First-principles data

Within DFT-PBEsol, wurtzite ZnO with Si on 2.08% of the cation sites and compensating vacancies on 2.08% of the cation sites (stress-free, one quasi-random Zn46SiO48 cell) (remark: not checked against measurements) is found to have a unit-cell dimension a of 3.228 Å and a c-axis lattice parameter of 5.201 Å.

Ga-doped anatase TiO₂ with 2 Ga substituting for Ti and 1 oxygen vacancy per 16 formula units (energetically most favorable arrangement found, stress-free (P2/m), referred to the ideal anatase cell with a ≤ b) was studied in DFT (LDA) (remark: not checked against measurements; its symmetry isn't settled), where its length of lattice vector a equals 3.701 Å, its cell parameter along the b axis equals 3.778 Å, its c-axis lattice constant equals 9.652 Å, its formula unit volume Vfu equals 33.73 Å3 and its maximum angular distortion of the unit cell from 90° equals 0.6 deg.